DFT results

Crystal & Case & Functional & Remark & Result \\
\hline
amorphous InGaZnO4 of low density (4.75 g/cm³) & Ga atom (bonded to 4 O; 2.85 Å from the defect) at interstitial H (charge -1; as a hydroxyl; nearest metals In at 2.7 Å, In at 2.8 Å, In at 2.8 Å, Ga at 2.8 Å and Ga at 2.9 Å) & HSE06 on r2SCAN geometries & such values missed their lab check; a learned potential made the glass; it may ionize in a larger cell; metals trap two of the electrons, and in HSE06 such forms are almost never as stable as charge +1; includes a lasting rearrangement of the glass & nuclear quadrupole coupling constant C_Q of ⁷¹Ga -10.9 MHz \\
initially bare Au(100), after adsorbing 5.9 Br per nm² & 1.34 nm² cell & r2SCAN+rVV10 & - & mean Bader charge of added Br bonded to 2 Au -0.27 e; d(Br-Au), mean for added Br bonded to 2 Au 2.586 Å \\
a free-standing (201) film of 3 cation layers cut from antipolar orthorhombic (Pbca) ZrO2 & indexed on a 10.1 × 5.3 × 5.1 Å cell, bare & HSE06 on r2SCAN+rVV10 geometries & not checked against measurements & bulk energy of the parent phase with respect to monoclinic P21/c bulk 55.1 meV per cation \\
an isolated pair of neutral Li and Bi atoms & lowest electronic state found, relative to the separate atoms & scalar-relativistic CCSD(T) & not checked against measurements; lacks spin-orbit coupling, which matters here & interaction energy at a separation of 0.7 Å 163.6 eV; interaction energy at a separation of 0.8 Å 103.2 eV; interaction energy at a separation of 0.9 Å 66.03 eV; interaction energy at a separation of 1 Å 43.11 eV; interaction energy at a separation of 1.1 Å 28.76 eV; interaction energy at a separation of 1.2 Å 19.57 eV \\